Simulation summary

[DFT-PBE] Ru2AsSi in Fm-3m: orientationally averaged ρλ figure of merit = 9.038 10⁻¹⁶ Ω m², polycrystalline Poisson's ratio ν (Hill average) = 0.314, polycrystalline P-wave velocity = 6.141 km s⁻¹, transverse elastic wave velocity in the polycrystal = 3.195 km s⁻¹, Debye temperature ΘD from the average sound velocity = 445.2 K
[DFT-PBE] Ni-Pt-Ag-Al compound NiPtAgAl in P4mm: orientationally averaged ρλ figure of merit = 11.33 10⁻¹⁶ Ω m², resistivity–mean free path product in the basal plane = 10.86 10⁻¹⁶ Ω m², ρ0λ along c = 12.41 10⁻¹⁶ Ω m², polycrystalline Poisson's ratio ν (Hill average) = 0.370